Computed values

According to PBE+D3(BJ), a 2D slab of 3R-MoSSe in R3m (4-layer) (remark: doubtful) has an electron affinity (EA) of 3.60 eV.
According to PBEsol, the (11-20) face of Zn5Se2Te3 in R3m (slab thickness = 6.3 Å) has an electron affinity (EA) of 3.75 eV.